Simulation summary

Calculations on Li2MgCdBiSb in Pmm2, no. 25 with hybrid DFT (HSE06) yield a calculated electronic band gap of 0.92 eV.
With DD-r2SCANH, we obtain for LiAlO2 in Pna21 a calculated electronic band gap of 9.22 eV.
With hybrid DFT (HSE06), we obtain for ordered Sc0.2Ga0.8N in I4/m, no. 87 a calculated electronic band gap of 2.83 eV.
Calculations on Zr2BiSb in R3m with r2SCAN-L yield a calculated electronic band gap of 0.00 eV.
Calculations on delta′-niobium mononitride (+1% isotropic strain within the (11-20) plane) with hybrid DFT (HSE06) yield a calculated electronic band gap of 0.00 eV. As measured, unstrained NbN (δ, cubic, Fm-3m) has a band gap of 0 eV (a metal, no gap).
With PBE0, we obtain for ordered Ge0.25Si0.75 in R3m, no. 160 (-0.8% isotropic strain within the (0001) plane) a calculated electronic band gap of 1.69 eV.
With TASK, we obtain for Mg2CuGaSe4 in I-42m, no. 121 a calculated electronic band gap of 2.08 eV.
With B1WC, we obtain for Si6GeC5 in P31m, no. 157 (+3% [1-100]/[0001] shear strain) a calculated electronic band gap of 2.30 eV.
Calculations on Zn2SiGeSe6 in R3 (+1.5% uniaxial strain along [0001], other dimensions held) with HSE06+D3(BJ) yield a calculated electronic band gap of 1.02 eV.
Calculations on ordered SnS0.5Se0.25Te0.25 in C2/m, no. 12 with DFT (PBEsol) yield a calculated electronic band gap of 0.00 eV.
Calculations on ordered In0.25Ga0.5Al0.25Sb0.25P0.75 in Pm, no. 6 with DFT (PBEsol) yield a calculated electronic band gap of 0.32 eV.
Calculations on zinc orthostannate in I-42m, no. 121 with DFT (LDA) yield a calculated electronic band gap of 1.01 eV.
With SCAN, we obtain for Ba2Pb2P2O in I4/mmm a calculated electronic band gap of 0.00 eV.
With hybrid DFT (HSE06), we obtain for ordered HgS0.4Se0.6 in R3m, no. 160 (using the Cd5S2Se3 cell parameters) a calculated electronic band gap of 0.00 eV.
With hybrid DFT (HSE06), we obtain for ordered Ta0.5Nb2.5Co in I4/mmm, no. 139 a calculated electronic band gap of 0.00 eV.
Calculations on ScAgIn2 in Fm-3m, no. 225 with DFT (LDA) yield a calculated electronic band gap of 0.00 eV.
Calculations on CdGaSbS in R3m, no. 160 (-2.4% isotropic strain within the (11-20) plane) with DFT (r2SCAN) yield a calculated electronic band gap of 0.50 eV.
Calculations on Mg6SSe2Te3 in Pm, no. 6 with BEEF-vdW yield a calculated electronic band gap of 2.10 eV.
Calculations on RbKPdCl4 in Pmmm, no. 47 with hybrid DFT (HSE06) yield a calculated electronic band gap of 3.28 eV.
With hybrid DFT (HSE06), we obtain for AuRhSe2 in R-3m a calculated electronic band gap of 0.91 eV.
With r2SCAN+D3(BJ), we obtain for Y3H3I2ClBr3 in Cm, no. 8 a calculated electronic band gap of 3.79 eV.
With DFT (PBEsol), we obtain for Zr6CN5 in P-3m1, no. 164 a calculated electronic band gap of 0.00 eV.
With GLLB-SC, we obtain for NaCl-type gallium(III) nitride a calculated electronic band gap of 1.82 eV. In experiments on GaN (hexagonal), the band gap is 3.51 eV (direct, extrapolated to 0 K).
With DFT (LDA), we obtain for Mg2CdZn3O6 in P3m1 a calculated electronic band gap of 1.36 eV.
With PBEsol+SOC, we obtain for ordered Hf0.5Ti1.5Zn in P-3m1, no. 164 a calculated electronic band gap of 0.00 eV.
Calculations on NaLi2Zr3Rh3Sn3 in Imm2, no. 44 with hybrid DFT (HSE06) yield a calculated electronic band gap of 1.71 eV.
With hybrid DFT (HSE06), we obtain for ordered Ga0.5Al0.5BN2 in Pm, no. 6 a calculated electronic band gap of 5.26 eV.
Calculations on ordered Mn3In0.5Ga0.5C in Fm-3m, no. 225 (+2% [001] uniaxial strain) with hybrid DFT (HSE06) yield a calculated electronic band gap of 0.00 eV.
Calculations on MnGaSi in I4/mmm, no. 139 (-2% isotropic strain within the (001) plane) with HISS yield a calculated electronic band gap of 0.00 eV.
Calculations on Hg2MgZn3S6 in Cm, no. 8 (+2.25% [001]/[010] shear strain) with hybrid DFT (HSE06) yield a calculated electronic band gap of 1.83 eV.
Calculations on AgSbS in Pmn21, no. 31 with DFT (r2SCAN) yield a calculated electronic band gap of 0.00 eV.
Calculations on VMo in Pm-3m, no. 221 with BEEF-vdW yield a calculated electronic band gap of 0.00 eV.